Computed values

formula & system & functional & remark & minimum segregation energy over all sites, referenced to an interstitial site in bulk CoSi (negative = attractive) [eV] \\
\hline
interstitial N at the coincidence interface of B20 CoSi(001) with TiN(001) & solute coverage 1 atom per 0.77 nm², 4:9 coincidence cell, 0° rotation, TiN strained -2.4% and -2.4% & RPBE & not checked against measurements; an idealized interface, with no sites tried inside the TiN; the interface was relaxed in a higher electronic state & -2.99 \\
interstitial H at the coincidence interface of B20 CoSi(001) with two sheets of graphene & one solute per 0.77 nm² of interface, 4:15 surface-cell match, rotation angle 15°, graphene under 0.8% and -3% in-plane strain & RPBE+D4 & not checked against measurements; an idealized interface, with no sites tried inside the graphene; the interface was relaxed in a higher electronic state & -0.85 \\